Crystal	Symmetry	Theory	Calculated band gap [eV]
Be₂Ge₂PBiAs₂	C2	HSE06 hybrid DFT	0.76